crystal; space group; theory; bulk modulus K [GPa]
Cs2PdC2; P-3m1, No. 164; DFT (PBE); 28
ScYN2; C2/m; PET-OMAD-S (machine-learned potential); 173
hafnium oxysulfide; P213, No. 198; CHGNet 0.3.0 (machine-learned potential); 99
Ge2CO2; I-4m2, No. 119; PBE+D3; 76